DFT results

r2SCAN with a full core hole run on amorphous In-Ga-Zn oxide (In:Ga:Zn = 1:3:6), O atom (neighbours Zn at 1.91 Å (which has 3 O), Ga at 1.93 Å (4 O), Zn at 1.99 Å (4 O), Zn at 2.17 Å (4 O); 2.67 Å from the defect) at an O vacancy (charge 0; the missing O was bonded to 1 Ga and 3 Zn; nearest metals Zn at 1.5 Å, Ga at 1.5 Å, Zn at 2.0 Å, Zn at 2.3 Å and Zn at 3.4 Å), 1 eV broadening, energy scale calibrated to ZnO's measured peak (remark: such values missed their lab check; a learned potential made the glass) finished: onset of the O K-edge absorption (where the cross-section reaches 0.25 Mb) = 532.11 eV, centroid of the O K-edge absorption (over 528 to 548 eV) = 538.61 eV, peak energy of the O K-edge absorption (1st of 4 peaks) = 533.4 eV, peak energy of the O K-edge absorption (2nd of 4 peaks) = 535.6 eV, peak energy of the O K-edge absorption (3rd of 4 peaks) = 537.2 eV, peak energy of the O K-edge absorption (4th of 4 peaks) = 541.5 eV
r2SCAN with a full core hole run on amorphous In-Ga-Zn-O (In:Ga:Zn = 2:1:1), O atom (of a hydroxyl; neighbours Zn at 2.06 Å (which has 5 O), Ga at 2.08 Å (5 O), In at 2.12 Å (6 O); H at 0.997 Å; 1.0 Å from the defect) at interstitial H (charge +1; as a hydroxyl; nearest metals Zn at 2.5 Å, Ga at 2.5 Å, In at 2.6 Å, Ga at 2.7 Å and In at 2.8 Å), 1 eV line broadening, absolute energy scale set by the measured peak of ZnO (remark: such values missed their lab check; a learned potential made the glass) finished: onset of the O K-edge absorption (where the cross-section reaches 0.25 Mb) = 534.15 eV, centroid of the O K-edge absorption (over 528 to 548 eV) = 539.58 eV, peak energy of the O K-edge absorption (1st of 2 peaks) = 537.5 eV, peak energy of the O K-edge absorption (2nd of 2 peaks) = 540.0 eV
r2SCAN with half a core hole run on amorphous In-Ga-Zn-O (In:Ga:Zn = 4:1:1), O atom (neighbours Ga at 1.89 Å (which has 4 O), Zn at 2.08 Å (4 O), In at 2.14 Å (6 O), In at 2.40 Å (6 O)), defect-free quenched configuration #3, spectral broadening 1 eV, measured ZnO peak used as the energy calibration standard (remark: such values missed their lab check; a learned potential made the glass) finished: onset of the O K-edge absorption (where the cross-section reaches 0.25 Mb) = 532.30 eV, centroid of the O K-edge absorption (over 528 to 548 eV) = 538.37 eV, peak energy of the O K-edge absorption (1st of 2 peaks) = 534.5 eV, peak energy of the O K-edge absorption (2nd of 2 peaks) = 540.4 eV
r2SCAN with half a core hole run on amorphous-phase InGaZnO4, O atom (neighbours In at 2.07 Å (which has 5 O), In at 2.11 Å (5 O), In at 2.18 Å (6 O)), defect-free quenched configuration #2, spectral broadening 1 eV, measured ZnO peak used as the energy calibration standard (remark: such values missed their lab check; a learned potential made the glass) finished: onset of the O K-edge absorption (where the cross-section reaches 0.25 Mb) = 531.15 eV, centroid of the O K-edge absorption (over 528 to 548 eV) = 538.37 eV, peak energy of the O K-edge absorption (1st of 4 peaks) = 533.2 eV, peak energy of the O K-edge absorption (2nd of 4 peaks) = 535.2 eV, peak energy of the O K-edge absorption (3rd of 4 peaks) = 538.8 eV, peak energy of the O K-edge absorption (4th of 4 peaks) = 543.4 eV
LAK with a full core hole on r2SCAN geometries run on amorphous In-Ga-Zn-O (In:Ga:Zn = 1:3:2), O atom (neighbours Ga at 1.89 Å (which has 3 O), Zn at 1.98 Å (4 O), Zn at 2.06 Å (5 O), Zn at 2.08 Å (5 O); 2.72 Å from the defect) at an O vacancy (charge 0; the missing O was bonded to 3 Ga; nearest metals Ga at 1.4 Å, Ga at 1.6 Å, Ga at 3.3 Å, Zn at 3.3 Å and Zn at 3.3 Å), 1 eV line broadening, absolute energy scale set by the measured peak of ZnO (remark: such values missed their lab check; a learned potential made the glass) finished: onset of the O K-edge absorption (where the cross-section reaches 0.25 Mb) = 531.64 eV, centroid of the O K-edge absorption (over 528 to 548 eV) = 538.73 eV, peak energy of the O K-edge absorption (1st of 4 peaks) = 534.6 eV, peak energy of the O K-edge absorption (2nd of 4 peaks) = 536.4 eV, peak energy of the O K-edge absorption (3rd of 4 peaks) = 538.8 eV, peak energy of the O K-edge absorption (4th of 4 peaks) = 543.3 eV
r2SCAN with half a core hole run on amorphous In-Zn-O with In:Zn = 1:1, O atom (neighbours Zn at 1.97 Å (which has 4 O), In at 2.12 Å (6 O), In at 2.16 Å (6 O), Zn at 2.22 Å (5 O)), defect-free quenched configuration #2, spectral broadening 1 eV, measured ZnO peak used as the energy calibration standard (remark: such values missed their lab check; a learned potential made the glass) finished: onset of the O K-edge absorption (where the cross-section reaches 0.25 Mb) = 531.61 eV, centroid of the O K-edge absorption (over 528 to 548 eV) = 538.33 eV, peak energy of the O K-edge absorption (1st of 3 peaks) = 533.8 eV, peak energy of the O K-edge absorption (2nd of 3 peaks) = 538.7 eV, peak energy of the O K-edge absorption (3rd of 3 peaks) = 544.2 eV
r2SCAN with a full core hole run on amorphous In-Ga-Zn oxide (In:Ga:Zn = 1:2:1), O atom (neighbours Ga at 1.85 Å (which has 5 O), Zn at 1.91 Å (4 O), In at 2.13 Å (7 O)), defect-free, quenched sample 2, 1 eV broadening, energy scale calibrated to ZnO's measured peak (remark: such values missed their lab check; a learned potential made the glass) finished: onset of the O K-edge absorption (where the cross-section reaches 0.25 Mb) = 531.87 eV, centroid of the O K-edge absorption (over 528 to 548 eV) = 539.07 eV, peak energy of the O K-edge absorption (1st of 4 peaks) = 533.8 eV, peak energy of the O K-edge absorption (2nd of 4 peaks) = 538.6 eV, peak energy of the O K-edge absorption (3rd of 4 peaks) = 541.9 eV, peak energy of the O K-edge absorption (4th of 4 peaks) = 547.0 eV
r2SCAN with a full core hole run on amorphous-phase In2O3, O atom (neighbours In at 2.09 Å (which has 6 O), In at 2.15 Å (5 O), In at 2.17 Å (5 O), In at 2.22 Å (6 O)), defect-free quenched configuration #4, spectral broadening 1 eV, measured ZnO peak used as the energy calibration standard (remark: such values missed their lab check; a learned potential made the glass) finished: onset of the O K-edge absorption (where the cross-section reaches 0.25 Mb) = 531.60 eV, centroid of the O K-edge absorption (over 528 to 548 eV) = 538.48 eV, peak energy of the O K-edge absorption (1st of 3 peaks) = 533.1 eV, peak energy of the O K-edge absorption (2nd of 3 peaks) = 535.4 eV, peak energy of the O K-edge absorption (3rd of 3 peaks) = 538.0 eV
LAK with a full core hole on r2SCAN geometries run on amorphous In-Ga-O with In:Ga = 1:1, O atom (of a hydroxyl; neighbours In at 2.26 Å (which has 6 O), In at 2.28 Å (5 O), In at 2.33 Å (6 O); H at 0.980 Å; 0.98 Å from the defect) at interstitial H (charge +1; as a hydroxyl; nearest metals In at 2.7 Å, In at 2.7 Å, Ga at 2.8 Å, In at 2.8 Å and In at 2.9 Å), 1 eV line broadening, absolute energy scale set by the measured peak of ZnO (remark: such values missed their lab check; a learned potential made the glass; includes a lasting rearrangement of the glass) finished: onset of the O K-edge absorption (where the cross-section reaches 0.25 Mb) = 533.55 eV, centroid of the O K-edge absorption (over 528 to 548 eV) = 538.89 eV, peak energy of the O K-edge absorption (1st of 2 peaks) = 535.1 eV, peak energy of the O K-edge absorption (2nd of 2 peaks) = 539.6 eV
r2SCAN with a full core hole run on amorphous In-Ga-Zn-O (In:Ga:Zn = 1:1:4), O atom (of a hydroxyl; neighbours Zn at 2.07 Å (which has 4 O), In at 2.22 Å (5 O); H at 0.998 Å; 1.0 Å from the defect) at interstitial H (charge +1; as a hydroxyl; nearest metals Zn at 2.5 Å, In at 2.6 Å, Ga at 2.7 Å, In at 2.8 Å and Zn at 2.9 Å), 1 eV line broadening, absolute energy scale set by the measured peak of ZnO (remark: such values missed their lab check; a learned potential made the glass) finished: onset of the O K-edge absorption (where the cross-section reaches 0.25 Mb) = 532.39 eV, centroid of the O K-edge absorption (over 528 to 548 eV) = 539.37 eV, peak energy of the O K-edge absorption (1st of 4 peaks) = 535.0 eV, peak energy of the O K-edge absorption (2nd of 4 peaks) = 536.9 eV, peak energy of the O K-edge absorption (3rd of 4 peaks) = 539.4 eV, peak energy of the O K-edge absorption (4th of 4 peaks) = 545.3 eV
r2SCAN with a full core hole run on amorphous In-Ga-O with In:Ga = 3:1, O atom (neighbours In at 2.04 Å (which has 6 O), In at 2.10 Å (6 O), In at 2.11 Å (6 O)), defect-free quenched configuration #3, spectral broadening 1 eV, measured ZnO peak used as the energy calibration standard (remark: such values missed their lab check; a learned potential made the glass) finished: onset of the O K-edge absorption (where the cross-section reaches 0.25 Mb) = 531.01 eV, centroid of the O K-edge absorption (over 528 to 548 eV) = 538.45 eV, peak energy of the O K-edge absorption (1st of 3 peaks) = 532.9 eV, peak energy of the O K-edge absorption (2nd of 3 peaks) = 535.4 eV, peak energy of the O K-edge absorption (3rd of 3 peaks) = 538.3 eV
r2SCAN with half a core hole run on amorphous-phase Ga2O3, O atom (neighbours Ga at 1.80 Å (which has 4 O), Ga at 1.89 Å (6 O), Ga at 2.14 Å (6 O)), defect-free quenched configuration #4, spectral broadening 1 eV, measured ZnO peak used as the energy calibration standard (remark: such values missed their lab check; a learned potential made the glass) finished: onset of the O K-edge absorption (where the cross-section reaches 0.25 Mb) = 532.60 eV, centroid of the O K-edge absorption (over 528 to 548 eV) = 539.24 eV, peak energy of the O K-edge absorption (1st of 3 peaks) = 534.9 eV, peak energy of the O K-edge absorption (2nd of 3 peaks) = 539.6 eV, peak energy of the O K-edge absorption (3rd of 3 peaks) = 543.2 eV
r2SCAN with half a core hole run on amorphous In-Zn-O with In:Zn = 1:3, O atom (neighbours Zn at 1.95 Å (which has 4 O), Zn at 2.12 Å (4 O), In at 2.13 Å (5 O), In at 2.15 Å (5 O)), defect-free quenched configuration #3, spectral broadening 1 eV, measured ZnO peak used as the energy calibration standard (remark: such values missed their lab check; a learned potential made the glass) finished: onset of the O K-edge absorption (where the cross-section reaches 0.25 Mb) = 531.49 eV, centroid of the O K-edge absorption (over 528 to 548 eV) = 538.72 eV, peak energy of the O K-edge absorption (1st of 3 peaks) = 535.2 eV, peak energy of the O K-edge absorption (2nd of 3 peaks) = 537.1 eV, peak energy of the O K-edge absorption (3rd of 3 peaks) = 544.4 eV
LAK with a full core hole on r2SCAN geometries run on amorphous In-Ga-Zn-O (In:Ga:Zn = 1:1:2), O atom (neighbours Ga at 1.86 Å (which has 4 O), Zn at 1.91 Å (4 O), In at 2.13 Å (3 O); 3.41 Å from the defect) at an O vacancy (charge 0; the missing O was bonded to 1 In, 1 Ga and 2 Zn; nearest metals In at 1.5 Å, Zn at 2.2 Å, Zn at 2.3 Å, Ga at 2.7 Å and Zn at 3.5 Å), 1 eV line broadening, absolute energy scale set by the measured peak of ZnO (remark: such values missed their lab check; a learned potential made the glass) finished: onset of the O K-edge absorption (where the cross-section reaches 0.25 Mb) = 531.99 eV, centroid of the O K-edge absorption (over 528 to 548 eV) = 538.46 eV, peak energy of the O K-edge absorption (1st of 5 peaks) = 534.6 eV, peak energy of the O K-edge absorption (2nd of 5 peaks) = 535.8 eV, peak energy of the O K-edge absorption (3rd of 5 peaks) = 537.1 eV, peak energy of the O K-edge absorption (4th of 5 peaks) = 542.3 eV
LAK with a full core hole on r2SCAN geometries run on amorphous In-Ga-Zn-O (In:Ga:Zn = 10:1:1), O atom (of a hydroxyl; neighbours Zn at 2.13 Å (which has 5 O), In at 2.20 Å (6 O), In at 2.28 Å (5 O); H at 1.003 Å; 1.0 Å from the defect) at interstitial H (charge +1; as a hydroxyl; nearest metals Zn at 2.4 Å, In at 2.6 Å, Ga at 2.6 Å, In at 2.7 Å and In at 2.8 Å), 1 eV line broadening, absolute energy scale set by the measured peak of ZnO (remark: such values missed their lab check; a learned potential made the glass) finished: onset of the O K-edge absorption (where the cross-section reaches 0.25 Mb) = 533.42 eV, centroid of the O K-edge absorption (over 528 to 548 eV) = 539.33 eV, peak energy of the O K-edge absorption (1st of 2 peaks) = 535.3 eV, peak energy of the O K-edge absorption (2nd of 2 peaks) = 539.0 eV
r2SCAN with a full core hole run on amorphous In-Ga-Zn oxide (In:Ga:Zn = 2:1:2), O atom (neighbours Zn at 1.95 Å (which has 4 O), In at 2.09 Å (6 O), In at 2.16 Å (6 O), In at 2.26 Å (6 O)), defect-free, quenched sample 2, 1 eV broadening, energy scale calibrated to ZnO's measured peak (remark: such values missed their lab check; a learned potential made the glass) finished: onset of the O K-edge absorption (where the cross-section reaches 0.25 Mb) = 532.02 eV, centroid of the O K-edge absorption (over 528 to 548 eV) = 538.45 eV, peak energy of the O K-edge absorption (1st of 2 peaks) = 533.6 eV, peak energy of the O K-edge absorption (2nd of 2 peaks) = 539.8 eV